Compound; Symmetry; Functional; Remark; Result
TlPdF3; No. 221; r²SCAN; -; "high-frequency edge of the phonon DOS 477 1/cm; highest LO phonon frequency at Γ 477 1/cm; first moment of the normalized phonon density of states 173 1/cm; Debye temperature θD from the average phonon frequency 332 K; width of the widest forbidden frequency range between phonon bands 106 1/cm; zero-point energy (ZPE) 32.2 meV/atom"
Ni3PtSi4; No. 11; r²SCAN; -; "high-frequency edge of the phonon DOS 434 1/cm; first moment of the normalized phonon density of states 245 1/cm; Debye temperature θD from the average phonon frequency 470 K; width of the widest forbidden frequency range between phonon bands 12 1/cm; zero-point energy (ZPE) 45.6 meV/atom; specific heat cv at 298 K 0.363 J/(g K)"
Cs2CoCl4; Pnma; r2SCAN+U+rVV10; -; "high-frequency edge of the phonon DOS 340 1/cm; highest LO phonon frequency at Γ 336 1/cm; first moment of the normalized phonon density of states 123 1/cm; Debye temperature θD from the average phonon frequency 236 K; width of the widest forbidden frequency range between phonon bands 127 1/cm; zero-point energy (ZPE) 22.9 meV/atom"
P-Cu2MoS4; -; r2SCAN+rVV10; -; "high-frequency edge of the phonon DOS 471 1/cm; highest LO phonon frequency at Γ 471 1/cm; first moment of the normalized phonon density of states 232 1/cm; Debye temperature θD from the average phonon frequency 444 K; width of the widest forbidden frequency range between phonon bands 136 1/cm; zero-point energy (ZPE) 43.1 meV/atom"
Ba2SrY2Cu2PtO10; No. 12; r²SCAN; -; "high-frequency edge of the phonon DOS 663 1/cm; highest LO phonon frequency at Γ 656 1/cm; first moment of the normalized phonon density of states 293 1/cm; Debye temperature θD from the average phonon frequency 563 K; width of the widest forbidden frequency range between phonon bands 0 1/cm; zero-point energy (ZPE) 54.6 meV/atom"
Li4Ca2MgSi2N6; C2/m; r²SCAN; -; "high-frequency edge of the phonon DOS 932 1/cm; highest LO phonon frequency at Γ 932 1/cm; first moment of the normalized phonon density of states 443 1/cm; Debye temperature θD from the average phonon frequency 850 K; width of the widest forbidden frequency range between phonon bands 29 1/cm; zero-point energy (ZPE) 82.4 meV/atom"
Ba2Ca2Cu3HgO8; No. 123; r²SCAN; may be too low, without LO-TO splitting; high-frequency edge of the phonon DOS 641 1/cm
Ba2Cu7(AsO4)6; No. 2; r²SCAN; -; "high-frequency edge of the phonon DOS 900 1/cm; highest LO phonon frequency at Γ 898 1/cm; first moment of the normalized phonon density of states 371 1/cm; Debye temperature θD from the average phonon frequency 712 K; width of the widest forbidden frequency range between phonon bands 138 1/cm; zero-point energy (ZPE) 69.0 meV/atom"
Heusler Ru2MnSi; -; r²SCAN; -; "high-frequency edge of the phonon DOS 371 1/cm; first moment of the normalized phonon density of states 231 1/cm; Debye temperature θD from the average phonon frequency 443 K; width of the widest forbidden frequency range between phonon bands 0 1/cm; zero-point energy (ZPE) 42.9 meV/atom; specific heat cv at 298 K 0.313 J/(g K)"
Na3DyCl6; No. 14; r2SCAN+rVV10; -; "high-frequency edge of the phonon DOS 300 1/cm; highest LO phonon frequency at Γ 300 1/cm; first moment of the normalized phonon density of states 144 1/cm; Debye temperature θD from the average phonon frequency 275 K; width of the widest forbidden frequency range between phonon bands 6 1/cm; zero-point energy (ZPE) 26.7 meV/atom"
CaMo6S8; R-3; r²SCAN; -; "high-frequency edge of the phonon DOS 437 1/cm; first moment of the normalized phonon density of states 232 1/cm; Debye temperature θD from the average phonon frequency 444 K; width of the widest forbidden frequency range between phonon bands 64 1/cm; zero-point energy (ZPE) 43.1 meV/atom; specific heat cv at 298 K 0.381 J/(g K)"
NaBNH5; Pbca; r2SCAN+rVV10; -; "high-frequency edge of the phonon DOS 3542 1/cm; first moment of the normalized phonon density of states 1090 1/cm; Debye temperature θD from the average phonon frequency 2091 K; width of the widest forbidden frequency range between phonon bands 1148 1/cm; zero-point energy (ZPE) 202.7 meV/atom; specific heat cv at 298 K 1.62 J/(g K)"
CaV2O6; No. 12; r²SCAN; -; "high-frequency edge of the phonon DOS 984 1/cm; highest LO phonon frequency at Γ 984 1/cm; first moment of the normalized phonon density of states 399 1/cm; Debye temperature θD from the average phonon frequency 765 K; width of the widest forbidden frequency range between phonon bands 0 1/cm; zero-point energy (ZPE) 74.1 meV/atom"
vacancy-ordered double perovskite Rb2PdCl6; Fm-3m; r2SCAN+rVV10; -; "high-frequency edge of the phonon DOS 353 1/cm; highest LO phonon frequency at Γ 352 1/cm; first moment of the normalized phonon density of states 156 1/cm; Debye temperature θD from the average phonon frequency 300 K; width of the widest forbidden frequency range between phonon bands 90 1/cm; zero-point energy (ZPE) 29.0 meV/atom"
Ca6ON2F3; No. 12; r²SCAN; "has imaginary modes; may be too low, without LO-TO splitting"; high-frequency edge of the phonon DOS 531 1/cm
RhSbS4; No. 12; r2SCAN+rVV10; -; "high-frequency edge of the phonon DOS 367 1/cm; highest LO phonon frequency at Γ 365 1/cm; first moment of the normalized phonon density of states 242 1/cm; Debye temperature θD from the average phonon frequency 463 K; width of the widest forbidden frequency range between phonon bands 9 1/cm; zero-point energy (ZPE) 44.9 meV/atom"